With DFT (PBEsol), we obtain for Li4TaNbV2S8 (No. 44) (remark: doubtful: it relaxed to a cell whose proportions differ from the given one's by over 8%) a formation energy of -1.32 eV atom⁻¹.
With SG4, we obtain for RhSn4 (I41/acd) (remark: doubtful: it includes the strain energy of another functional's geometry) a formation energy of -0.38 eV atom⁻¹.
Calculations on Ta2Mo5 (No. 139) with PET-MAD-S 1.6 (machine-learned potential) yield a formation energy of -0.13 eV atom⁻¹.
With HSE06+D3(BJ), we obtain for SbPTe3 (No. 12) (remark: doubtful: it includes the strain energy of another functional's geometry) a formation energy of 0.07 eV atom⁻¹.
Calculations on In4AlP3Sb2 (No. 44) with DFT-LDA (remark: doubtful: it includes the strain energy of another functional's geometry) yield a formation energy of -0.16 eV atom⁻¹.
Calculations on Ta2NiPd3Au2 (C222) with r2SCAN meta-GGA yield a formation energy of -0.27 eV atom⁻¹.
Calculations on In4B4P2Sb3As3 (No. 42) with PET-OMAD-S (machine-learned potential) yield a formation energy of 0.19 eV atom⁻¹.
With r2SCAN meta-GGA, we obtain for NiCuAl2 (Fm-3m) a formation energy of -0.47 eV atom⁻¹.
With PET-OMat-S (machine-learned potential), we obtain for Mg2Y6C (No. 12) a formation energy of -0.15 eV atom⁻¹.
With PET-OMat-S (machine-learned potential), we obtain for InGa3Al2N6 (No. 146) a formation energy of -0.72 eV atom⁻¹.
Calculations on PbCdI4 (No. 12) with DFT-LDA (remark: doubtful: it includes the strain energy of another functional's geometry) yield a formation energy of -0.89 eV atom⁻¹.
With r2SCAN meta-GGA, we obtain for BaCu2P2 (No. 129) a formation energy of -0.58 eV atom⁻¹.
Calculations on CaLaAgTe3 (No. 11) with DFT (PBEsol) yield a formation energy of -1.23 eV atom⁻¹.
With DFT (PBEsol), we obtain for NaLi2AgIn2Ga2S8 (No. 5) a formation energy of -0.83 eV atom⁻¹.
Calculations on an atomically thin sheet of CaS2C2O6F6 (No. 148) (1 layer) with DFT-LDA yield a formation energy of -1.99 eV atom⁻¹.
With HSE06 hybrid DFT, we obtain for CuAuSn (No. 216) (remark: doubtful: it includes the strain energy of another functional's geometry) a formation energy of -0.03 eV atom⁻¹.
Calculations on Bi2S2Se (No. 71) with DFT (PBEsol) yield a formation energy of -0.33 eV atom⁻¹.
Calculations on Mn3Au4 (No. 139) with AM05 (remark: not the ground state; doubtful: it includes the strain energy of another functional's geometry) yield a formation energy of 0.09 eV atom⁻¹.
Calculations on Cd2MgO3 (No. 36) with DFT (PBEsol) yield a formation energy of -1.59 eV atom⁻¹.
Calculations on Mn2FePtNi2 (No. 99) with DFT (PBEsol) yield a formation energy of -0.02 eV atom⁻¹.
With SevenNet-l3i5 (machine-learned potential), we obtain for ZrTiPd6 (P63/mmc) a formation energy of -0.72 eV atom⁻¹.
Calculations on Ta4Mo3Ir (Pmmm) with r2SCAN+SOC yield a formation energy of -0.37 eV atom⁻¹.
Calculations on Ta5Mo2 (I4/mmm) with HSE06 hybrid DFT (remark: doubtful: it includes the strain energy of another functional's geometry) yield a formation energy of -0.12 eV atom⁻¹.
Calculations on FeNb2S6 (No. 12) with HSE06 hybrid DFT (remark: doubtful: it includes the strain energy of another functional's geometry) yield a formation energy of -0.89 eV atom⁻¹.
With optB88-vdW, we obtain for Mg2Hf2Pt4Sb3As (C2) (remark: doubtful: it includes the strain energy of another functional's geometry) a formation energy of -0.76 eV atom⁻¹.
With optB88-vdW, we obtain for Mg8Ru3RhIr2Au2 (No. 6) (remark: doubtful: it includes the strain energy of another functional's geometry) a formation energy of -0.28 eV atom⁻¹.
With DFT (PBEsol), we obtain for TaNb3Mo (No. 2) a formation energy of -0.06 eV atom⁻¹.
Calculations on CaPtAl2 (No. 160) with r2SCAN meta-GGA yield a formation energy of -0.86 eV atom⁻¹.
Calculations on Si3CO8 (No. 5) with DFT (PBEsol) yield a formation energy of -2.34 eV atom⁻¹.
With PET-OMat-S (machine-learned potential), we obtain for VCuAu (Ama2) a formation energy of 0.05 eV atom⁻¹.
With SCAN+rVV10, we obtain for MnCrIr6 (P-6m2) a formation energy of -0.25 eV atom⁻¹.
Calculations on Ba2AuN (No. 166) with WC (remark: doubtful: it includes the strain energy of another functional's geometry) yield a formation energy of -0.69 eV atom⁻¹.